DFT results

| crystal | case | functional | remark | N 1s core-level binding energy relative to EF (calibrated against one experimental peak) [eV] |
|---|---|---|---|---|
| clean (110) surface of tungsten | N atom (bonded to H and 2 C, and to W of the surface) of intact adsorbed pyrrole, surface concentration Γ = 0.88 nm⁻² | PBEsol ΔSCF on r2SCAN+rVV10 geometries | its lab check passed, but had no case like this | 400.00 |